Within DFT-r2SCAN, a Si dangling bond (backed by three O) near the interface of nitrided SiO2 on Si0.75Ge0.25(110) strained to Si (6.1 Å into the amorphous SiO2 from interface 1, total charge 0, reaction: Si• + HF → Si-F + H) (remark: one path at one site in one model; the released atom ends up bonded, not free; not checked against measurements) is found to have a back-reaction barrier, E_b,rev of 2.60 eV.

Within HISS, missing O atom near the interface of a GeO2 film on Ge(001) (2.1 Å into the amorphous GeO2 from interface 1, total charge +1, reaction: Ge-H-Ge → Ge-Ge + H on a nearby anion) (remark: one path at one site in one model; the products have a lower arrangement; not checked against measurements) is found to have a back-reaction barrier, E_b,rev of 2.65 eV and a total-energy change from initial to final state of -1.07 eV.

Within HISS, a Si dangling bond (backed by two Si and one O) near the interface of HfO2 on Si(001) (0.4 Å into the Si from interface 1, the upper (001) face of Si against HfO2, total charge 0, reaction: Si-H + NH3 → Si-NH2 + H2) (remark: one path at one site in one model; the products have a lower arrangement; not checked against measurements) is found to have a back-reaction barrier, E_b,rev of 1.67 eV and a total-energy change from initial to final state of -0.02 eV.

The reaction InCl3(g) → InCl2* + Cl* (dissociative adsorption; the two halves go to neighbouring atoms of two dimers in one row) at whichever two nearby dimer atoms give the lowest path (bare Si and bare Si) on clean Si(001)-2×1 (2.36 nm² cell) was studied in HSE06-D3(BJ)//r²SCAN+rVV10 (remark: r2SCAN+rVV10 missed its lab check on barriers; a barrierless path may exist; a higher saddle may lie on the way; a lower path may exist; a state with two lone dangling bonds may have a lower, spin-polarized form; its electronic state is in doubt; other bonds change too; the saddle covers only a later part of the step; the saddle covers only part of the step; the saddle may be that of another motion), where its reverse barrier height E_b,rev equals 0.33 eV.